Computed values

formula & symmetry & system & method & remark & result \\
\hline
K3ZnF6 & I4/m & neutral interstitial lithium, 30-atom supercell & LDA & - & density of states within about 0.4 eV of the Fermi level 0.656 states/eV per atom \\
Ba2CaReO6 & I4/m & - & rMS-RPBEl & - & density of states within about 0.4 eV of the Fermi level 0.463 states/eV per atom \\
Ru6IrAg & P4/mmm & - & PBEsol & - & density of states within about 0.4 eV of the Fermi level 1.152 states/eV per atom \\
Y4TeSe2 & R-3m & neutral Y vacancy (6-fold site), 28-atom cell & r²SCAN & - & density of states within about 0.4 eV of the Fermi level 0.609 states/eV per atom \\
CrPd5P & P4/mmm & neutral Cr interstitial, 28-atom cell & LDA & - & density of states within about 0.4 eV of the Fermi level 0.678 states/eV per atom; spin polarisation near the Fermi level 67.49 %; net spin moment of the cell 18.07 μB; largest spin moment on one atom 3.372 μB \\
SrLaRu2Si2 & P4mm & neutral ruthenium-site vacancy, 24-atom supercell & SG4 & - & density of states within about 0.4 eV of the Fermi level 0.667 states/eV per atom \\
SrLaSi4 & I-4m2 & - & PBEsol & - & density of states within about 0.4 eV of the Fermi level 0.355 states/eV per atom \\
Sc2Bi & P4/nmm & - & GAM & - & density of states within about 0.4 eV of the Fermi level 0.907 states/eV per atom \\
Ta3Mo2Rh & P4/mmm & chromium substitutional on molybdenum, 1 in every 8 substituted & r²SCAN & - & density of states within about 0.4 eV of the Fermi level 0.613 states/eV per atom \\
layered perovskite Sr2RuO4 & I4/mmm & Na substituting for Sr, 1 in 10 & r2SCAN+rVV10 & - & density of states within about 0.4 eV of the Fermi level 0.461 states/eV per atom \\
SrMg4La & F-43m & - & LDA & - & density of states within about 0.4 eV of the Fermi level 0.879 states/eV per atom \\
La2Pt3Zn2 & P2_1/m & - & HSE06 & - & density of states within about 0.4 eV of the Fermi level 0.428 states/eV per atom \\
Ba3Mg4Zn4 & I-42m & - & r2SCAN+SOC & - & density of states within about 0.4 eV of the Fermi level 0.785 states/eV per atom \\
scandium monogermanide (ScGe) & Cmcm & arsenic substitutional on germanium, 25% As doping & r²SCAN & - & density of states within about 0.4 eV of the Fermi level 0.396 states/eV per atom \\
CrFe4Rh & F-43m & neutral rhodium-site vacancy, 24-atom supercell & HSE12s & - & density of states within about 0.4 eV of the Fermi level 0.396 states/eV per atom; spin polarisation near the Fermi level -31.49 %; net spin moment of the cell 69.7 μB; largest spin moment on one atom 3.879 μB \\
YCu2Zn3 & P6/mmm & scandium substitutional on yttrium, 1 in every 6 substituted & vdW-DF2 & - & density of states within about 0.4 eV of the Fermi level 0.464 states/eV per atom \\
Sc6Ru5Fe & C2/m & - & r²SCAN & - & density of states within about 0.4 eV of the Fermi level 0.653 states/eV per atom; spin polarisation near the Fermi level -16.16 %; largest spin moment on one atom 2.811 μB \\
InSbO2 & R-3m & - & LDA & doubtful & density of states within about 0.4 eV of the Fermi level 0.177 states/eV per atom \\
TiVO4 & Pmma & - & BEEF-vdW & - & density of states within about 0.4 eV of the Fermi level 0.314 states/eV per atom; spin polarisation near the Fermi level 94.32 %; largest spin moment on one atom 1.036 μB \\
Hf2RhAu3 & P4mm & manganese substitutional on hafnium (next to 6 Au and 4 Rh), 1 in every 8 substituted & HISS & - & density of states within about 0.4 eV of the Fermi level 0.220 states/eV per atom; spin polarisation near the Fermi level 35.61 %; net spin moment of the cell 6.296 μB; largest spin moment on one atom 4.567 μB \\
C15 NbCr2 & - & arsenic substitutional on chromium, 1 in every 16 substituted & MS1 & - & density of states within about 0.4 eV of the Fermi level 0.888 states/eV per atom \\
Hf2MnCo3 & R-3m & iridium substitutional on cobalt, 1 in every 12 substituted & r²SCAN & - & density of states within about 0.4 eV of the Fermi level 0.767 states/eV per atom; spin polarisation near the Fermi level -30.32 %; net spin moment of the cell 21.39 μB; largest spin moment on one atom 2.907 μB \\
Nb2Ge & I4/mcm & neutral interstitial nitrogen, 24-atom supercell & r2SCAN+SOC & - & density of states within about 0.4 eV of the Fermi level 0.604 states/eV per atom \\
Ba3Ge2Si2 & Immm & - & PBEsol & - & density of states within about 0.4 eV of the Fermi level 0.560 states/eV per atom \\